crystal & symmetry & method & ΔH_f [eV/atom] \\
\hline
Na2TlPO4 & Imm2 & r²SCAN & -2.1 \\